cyclo[CCHCH(O)CHCHCH]_ads → cyclo[CCCH(O)CHCHCH]_ads + H_ads at the ruthenium (10-15) surface
functional: optB88-vdW//rev-vdW-DF2
remark: not checked against measurements
reaction energy (each species adsorbed separately): -0.37 eV

dissociation step *CCHCHCCCO → *CCHCHCC + *CO on the (111) facet of Mo
functional: optB88-vdW//rev-vdW-DF2
remark: not checked against measurements
reaction energy (each species adsorbed separately): -0.24 eV